Formula  Case  Functional  Remark  Classical capture barrier from the configuration-coordinate curves (electron capture at charge +1) [eV]
Si  Zr at an interstitial site (Zr_i), net spin moment: 3 μB for charge +1, 2 μB for charge 0  HISS  the spin is unsure; from an extrapolated curve; such barriers missed their lab check, and real ones can be far lower  0.19